DFT results

rev-vdW-DF2 gives SiH₂I₂* dissociation to SiHI₂* + H* over Br-precovered (8.8 nm⁻²), Si-terminated C54-TiSi₂(111) (1.36 nm² of surface per periodic cell) (remark: the layer has a lower arrangement that the search missed; the barrier may be too high, as the path starts above the reactants' lowest state; the surface itself rearranges; counts from the reactant's rearranged layer; the top may be too high, as its layer is in a higher form than the reactant's; the search may have missed a lower arrangement of the layer; may include a further rebuilding of the surface; the layer is metastable) a Si-H distance in the transition state (breaking bond) of 2.14 Å, a magnitude of the transition state's imaginary frequency (rigid slab) of 458 cm-1, a net Bader charge on the adsorbate in the transition state of -0.45 e and a zero-point correction to the forward barrier of -0.07 eV. rev-vdW-DF2 predicts that the elementary step cyclo[C(CH₃)(SiH₃)CHCHCHCH]* → cyclo[C(CH₃)(SiH₂)CHCHCHCH]* + H* on ZrSi₂(021) with Si termination (lattice setting c < a < b) has a Si-H distance in the transition state (breaking bond) of 2.23 Å, a magnitude of the transition state's imaginary frequency (rigid slab) of 257 cm-1, a net Bader charge on the adsorbate in the transition state of -1.80 e and a zero-point correction to the forward barrier of -0.07 eV. rev-vdW-DF2 predicts that SiH₃N(CH₃)₂(ads) → SiH₂N(CH₃)₂(ads) + H(ads) over EtCp-precovered (1.9 per nm²) Ni/Si-terminated NiSi(111) (1.54 nm² of surface per periodic cell) (remark: the saddle has no imaginary mode on a rigid slab; the saddle is mainly another motion than the bond's breaking) has a Si-H distance in the transition state (breaking bond) of 1.51 Å, a net Bader charge on the adsorbate in the transition state of -0.08 e and a zero-point correction to the forward barrier of -0.03 eV. rev-vdW-DF2 gives SiH₂(CH₃)₂* → SiH(CH₃)₂* + H* on W(110) (remark: it probably has a faster way to split) a Si-H distance in the transition state (breaking bond) of 2.01 Å, a magnitude of the transition state's imaginary frequency (rigid slab) of 446 cm-1, a net Bader charge on the adsorbate in the transition state of -0.56 e and a zero-point correction to the forward barrier of -0.04 eV.